{"formula": "BeZn3Te4", "sg": "P-4m2", "xc": "r2SCAN meta-GGA", "remark": "doubtful: two programs disagree under PBEsol", "refractive index difference n_e − n_o": 0.006}
{"formula": "TaP", "sg": "R3m, #160", "xc": "PET-OMat-S (machine-learned potential)", "volume per atom [A^3/atom]": 16.1}
{"formula": "Ag2InGaSeTe3", "sg": "P1, #1", "case": "at 6 GPa", "xc": "HISS+SOC", "calculated direct gap E_g,dir [eV]": 1.604}
{"formula": "Ba2Au", "sg": "P-3m1, #164", "case": "+4.5% shear strain between [11-20] and [0001]", "xc": "PET-OMat-S (machine-learned potential)", "frequency of the lowest Γ-point optical mode (negative values denote imaginary frequencies) [cm^-1]": 55.58}
{"formula": "La2S2Te", "sg": "Immm, #71", "xc": "r2SCAN+D4+SOC", "volume per atom [A^3/atom]": 35.8}
{"formula": "Ba3Cd3SbAs2H3", "sg": "R3", "xc": "WC", "average electron effective mass [m0]": 0.12}
{"formula": "Lu2Sc4Bi3Te3", "sg": "C2/m, #12", "xc": "r2SCAN meta-GGA", "mean density of states in a window of roughly ±0.4 eV centred on E_F [states/eV per atom]": 0.550, "frequency of the highest optical mode at Γ in the computed cell [cm^-1]": 191.7, "Sc2BiTe–Lu2BiTe mixing energy (R-3m endmembers as reference) [meV per atom]": -0.325}
{"formula": "CuAg2Pd", "sg": "I4/mmm, #139", "xc": "HSE06 hybrid DFT", "ΔH_f [eV atom⁻¹]": -0.07}
{"formula": "Au3Si", "sg": "Pm-3m, #221", "xc": "HSE06 hybrid DFT", "calculated band-gap energy [eV]": 0.00}
{"formula": "In2Al2AsSb3", "sg": "P-4m2, #115", "xc": "GAM", "volume per atom [A^3/atom]": 32.7}
{"formula": "In3Ga2As2Sb3", "sg": "R3m, #160", "xc": "HISS", "calculated direct gap E_g,dir [eV]": 0.239}
{"formula": "BaLaAuS2Se", "sg": "Cmcm, #63", "xc": "PET-MAD-S 1.6 (machine-learned potential)", "volume per atom [A^3/atom]": 27.5}